Task: estimate the r2SCAN+U result for GeV₃O₉ (space group Cc, #9).
Answer: shear modulus 32 GPa and Young's modulus 80 GPa